DFT results

At the GFN1-xTB (tight binding) level, alpha-Si₃N₄ ((0001) biaxial strain, ε∥ = +1%, ε⊥ = 0) shows an average electron effective mass of 0.87 mₑ. Experiment gives Si3N4 (amorphous) an electron mass of 0.5 m_e (film, approximate value).